| compound | space group | theory | remark | E_f [eV atom⁻¹] |
|---|---|---|---|---|
| SrCaAu2 | Amm2 | BEEF-vdW | - | -0.80 |
| Cu2ZnSiSTe3 | Cm, No. 8 | rMS-RPBEl | - | -0.19 |
| SrZn2PbTeSe3 | Pm, No. 6 | r2SCAN+rVV10 | doubtful: it includes the strain energy of another functional's geometry | -0.98 |
| Al2In2PAsSb2 | Cm, No. 8 | PBEsol+D3(BJ) | doubtful: it includes the strain energy of another functional's geometry | -0.09 |